First-principles data

Task: estimate the at 0 K, r2SCAN+rVV10 result for rhombohedral potassium vanadium molybdenum oxide KVMoO6 (space group R3m).
Answer: maximum clamped Pockels coefficient r^S 26.65 pm/V, largest n³r at constant strain 298.3 pm/V and clamped n³r/ε in the optimal direction (ε parallel to the applied field) 23.14 pm/V

Task: estimate the at 0 K, r2SCAN+rVV10 result for rhombohedral LiBaMgInTe3 (space group R3m).
Answer: maximum clamped Pockels coefficient r^S 2.40 pm/V, largest n³r at constant strain 40.6 pm/V and clamped n³r/ε in the optimal direction (ε parallel to the applied field) 3.37 pm/V

Task: estimate the at 0 K, r2SCAN result for tungsten-bronze-type K3Li2Nb5O15.
Answer: maximum clamped Pockels coefficient r^S 35.34 pm/V, n³r^S in the optimum orientation 334.9 pm/V and highest ratio of constant-strain n³r to relative permittivity along the field 8.14 pm/V

Q: What does at 0 K, the Pockels tensor give for rhombohedral vanadium molybdenum oxide V2Mo2O11 (space group R-3m)?
A: The maximum clamped Pockels coefficient r^S is 0.00 pm/V, the clamped n³r/ε in the optimal direction (ε parallel to the applied field) is 0.00 pm/V and the largest n³r at constant strain is 0.00 pm/V.

Q: What does at 0 K, r2SCAN give for monoclinic KAgTa2Si4O14 (space group P21)?
A: The maximum clamped Pockels coefficient r^S is 3.58 pm/V, the highest ratio of constant-strain n³r to relative permittivity along the field is 1.36 pm/V and the n³r^S in the optimum orientation is 21.4 pm/V.

Task: estimate the at 0 K, r2SCAN result for HgCdI4 (space group I-4).
Answer: maximum clamped Pockels coefficient r^S 17.48 pm/V, highest ratio of constant-strain n³r to relative permittivity along the field 16.38 pm/V and n³r^S in the optimum orientation 155.1 pm/V

Task: estimate the at 0 K, r2SCAN+rVV10 result for orthorhombic As2TeS2 (space group Pnn2).
Answer: maximum clamped Pockels coefficient r^S 12.28 pm/V, largest n³r at constant strain 380.1 pm/V and clamped n³r/ε in the optimal direction (ε parallel to the applied field) 27.10 pm/V

Task: estimate the at 0 K, r2SCAN result for wurtsalt ZnZrN2.
Answer: maximum clamped Pockels coefficient r^S 3.21 pm/V, highest ratio of constant-strain n³r to relative permittivity along the field 2.20 pm/V and n³r^S in the optimum orientation 74.8 pm/V

Q: What does at 0 K, r2SCAN+rVV10 give for rhombohedral sodium barium indium telluride NaBa2InTe3 (space group R3m)?
A: The maximum clamped Pockels coefficient r^S is 7.83 pm/V, the largest n³r at constant strain is 124.2 pm/V and the clamped n³r/ε in the optimal direction (ε parallel to the applied field) is 9.96 pm/V.

Q: What does at 0 K, r2SCAN give for monoclinic calcium gallium titanium nitride CaGaTiN3 (space group Cc)?
A: The maximum clamped Pockels coefficient r^S is 4.49 pm/V, the highest ratio of constant-strain n³r to relative permittivity along the field is 4.66 pm/V and the n³r^S in the optimum orientation is 62.9 pm/V.

Task: estimate the at 0 K, the Pockels tensor result for monoclinic Rb2PrSbSe4 (space group P21/m).
Answer: maximum clamped Pockels coefficient r^S 0.00 pm/V, clamped n³r/ε in the optimal direction (ε parallel to the applied field) 0.00 pm/V and largest n³r at constant strain 0.00 pm/V

Task: estimate the at 0 K, LDA result for monoclinic Ba7PbBe4Ti7O26 (space group Cm).
Answer: maximum clamped Pockels coefficient r^S 37.85 pm/V, largest n³r at constant strain 525.4 pm/V and highest ratio of constant-strain n³r to relative permittivity along the field 10.87 pm/V

Task: estimate the at 0 K, r2SCAN result for ZnHfN2 (space group P3m1).
Answer: maximum clamped Pockels coefficient r^S 3.20 pm/V, highest ratio of constant-strain n³r to relative permittivity along the field 1.83 pm/V and n³r^S in the optimum orientation 67.3 pm/V

Task: estimate the at 0 K, r2SCAN+D4 result for orthorhombic SbIF2 (space group Pca21).
Answer: maximum clamped Pockels coefficient r^S 35.72 pm/V, largest n³r at constant strain 461.4 pm/V and clamped n³r/ε in the optimal direction (ε parallel to the applied field) 35.69 pm/V

Task: estimate the at 0 K, r2SCAN result for orthorhombic sodium magnesium zinc phosphide Na2MgZnP2 (space group Pna21).
Answer: maximum clamped Pockels coefficient r^S 2.35 pm/V, n³r^S in the optimum orientation 48.1 pm/V and highest ratio of constant-strain n³r to relative permittivity along the field 2.73 pm/V

Task: estimate the at 0 K, r2SCAN result for NaMgP (space group P63mc).
Answer: maximum clamped Pockels coefficient r^S 4.73 pm/V, n³r^S in the optimum orientation 89.8 pm/V and highest ratio of constant-strain n³r to relative permittivity along the field 4.80 pm/V

Q: What does at 0 K, r2SCAN give for LaBiAl2O6 (space group R3)?
A: The maximum clamped Pockels coefficient r^S is 13.17 pm/V, the n³r^S in the optimum orientation is 148.2 pm/V and the highest ratio of constant-strain n³r to relative permittivity along the field is 3.36 pm/V.

Q: What does at 0 K, r2SCAN+rVV10 give for trigonal potassium praseodymium tin selenide KPrSnSe3 (space group P3m1)?
A: The maximum clamped Pockels coefficient r^S is 9.66 pm/V, the largest n³r at constant strain is 171.2 pm/V and the clamped n³r/ε in the optimal direction (ε parallel to the applied field) is 9.61 pm/V.

Task: estimate the at 0 K, r2SCAN result for monoclinic potassium aluminum tin telluride K2Al4SnTe8 (space group C2).
Answer: maximum clamped Pockels coefficient r^S 27.37 pm/V, n³r^S in the optimum orientation 504.5 pm/V and highest ratio of constant-strain n³r to relative permittivity along the field 26.54 pm/V

Task: estimate the at 0 K, r2SCAN result for Y2AgBiAl2Ti2O12 (space group P1).
Answer: maximum clamped Pockels coefficient r^S 16.31 pm/V, largest n³r at constant strain 204.7 pm/V and highest ratio of constant-strain n³r to relative permittivity along the field 5.31 pm/V

Task: estimate the at 0 K, r2SCAN result for orthorhombic lanthanum aluminum nitride LaAlN2 (space group Pna21).
Answer: maximum clamped Pockels coefficient r^S 9.09 pm/V, highest ratio of constant-strain n³r to relative permittivity along the field 6.19 pm/V and n³r^S in the optimum orientation 134.2 pm/V

Q: What does at 0 K, r2SCAN give for rhombohedral yttrium bismuth aluminum oxide YBi2AlO6 (space group R3)?
A: The maximum clamped Pockels coefficient r^S is 19.87 pm/V, the n³r^S in the optimum orientation is 240.8 pm/V and the highest ratio of constant-strain n³r to relative permittivity along the field is 7.23 pm/V.

Task: estimate the at 0 K, r2SCAN result for rhombohedral silver metaniobate (space group R3c).
Answer: maximum clamped Pockels coefficient r^S 34.49 pm/V, highest ratio of constant-strain n³r to relative permittivity along the field 12.53 pm/V and n³r^S in the optimum orientation 493.8 pm/V

Q: What does at 0 K, r2SCAN give for monoclinic zinc hafnium titanium nitride Zn2HfTiN4 (space group Pc)?
A: The maximum clamped Pockels coefficient r^S is 22.97 pm/V, the highest ratio of constant-strain n³r to relative permittivity along the field is 10.72 pm/V and the n³r^S in the optimum orientation is 613.9 pm/V.

Task: estimate the at 0 K, r2SCAN result for orthorhombic scandium aluminum nitride ScAlN2 (space group Pna21).
Answer: maximum clamped Pockels coefficient r^S 2.51 pm/V, n³r^S in the optimum orientation 29.8 pm/V and highest ratio of constant-strain n³r to relative permittivity along the field 1.99 pm/V

Task: estimate the at 0 K, r2SCAN result for Li2MgHgP2 (space group I-42d).
Answer: maximum clamped Pockels coefficient r^S 10.07 pm/V, n³r^S in the optimum orientation 284.9 pm/V and highest ratio of constant-strain n³r to relative permittivity along the field 14.95 pm/V

Q: What does at 0 K, r2SCAN+rVV10 give for triclinic KNaV2Mo2O12 (space group P1)?
A: The maximum clamped Pockels coefficient r^S is 52.42 pm/V, the largest n³r at constant strain is 603.0 pm/V and the clamped n³r/ε in the optimal direction (ε parallel to the applied field) is 22.25 pm/V.

Task: estimate the at 0 K, r2SCAN result for BaLaSn2SiP3S12 (space group P1).
Answer: maximum clamped Pockels coefficient r^S 15.58 pm/V, largest n³r at constant strain 223.8 pm/V and highest ratio of constant-strain n³r to relative permittivity along the field 8.27 pm/V

Task: estimate the at 0 K, r2SCAN result for KNaV2W2O12 (space group Pc).
Answer: maximum clamped Pockels coefficient r^S 30.41 pm/V, n³r^S in the optimum orientation 296.3 pm/V and highest ratio of constant-strain n³r to relative permittivity along the field 7.28 pm/V

Task: estimate the at 0 K, r2SCAN+rVV10 result for tetragonal LiZnPSe4 (space group I-4).
Answer: maximum clamped Pockels coefficient r^S 4.43 pm/V, n³r^S in the optimum orientation 58.0 pm/V and highest ratio of constant-strain n³r to relative permittivity along the field 7.17 pm/V

Task: estimate the at 0 K, r2SCAN result for orthorhombic CaTa2Si4O14 (space group Pmc21).
Answer: maximum clamped Pockels coefficient r^S 18.72 pm/V, n³r^S in the optimum orientation 103.4 pm/V and highest ratio of constant-strain n³r to relative permittivity along the field 2.15 pm/V

Task: estimate the at 0 K, r2SCAN+rVV10 result for As2Se5 (space group Fdd2).
Answer: maximum clamped Pockels coefficient r^S 5.46 pm/V, largest n³r at constant strain 91.1 pm/V and clamped n³r/ε in the optimal direction (ε parallel to the applied field) 11.57 pm/V